DFT results

crystal	case	functional	result
the first transition state in the aqueous cleavage of the Al-P bond of AlCl2(H2O)-PH2 (a cluster model of AlP) by HCl	3 further explicit waters, etchant at 1 mol/L, its parts already together, a path on which the metal first binds the new group; at this point: H transfer	ωB97M-V/SMD//B3LYP-D4	Wiberg bond order (WBO) of the aluminum–phosphorus bond to the leaving group 0.73; central Al atomic charge (IAO) 1.06 e; IAO charge on the leaving P -0.11 e
AlP model cluster Al(OH)2(H2O)-PH2 at the third transition state of its aluminum–phosphorus bond cleavage by HCl in aqueous medium	3 further explicit waters, etchant at 1 mol/L, its parts already together, a path on which the metal first binds the new group; at this point: Al-P breaks	ωB97M-V/SMD//B3LYP-D4	Wiberg bond order (WBO) of the aluminum–phosphorus bond to the leaving group 0.26; central Al atomic charge (IAO) 1.32 e; IAO charge on the leaving P 0.15 e
the second transition state in the aqueous cleavage of the Al-P bond of AlCl2(H2O)-PH2 (a cluster model of AlP) by HBr	3 further explicit waters, etchant at 1 mol/L, its parts already together, a path on which the metal first binds the new group; at this point: Al-Br forms	ωB97M-V/SMD//B3LYP-D4	Wiberg bond order (WBO) of the aluminum–phosphorus bond to the leaving group 0.54; central Al atomic charge (IAO) 1.02 e; IAO charge on the leaving P 0.26 e; Wiberg bond index of the forming Al–Br bond 0.20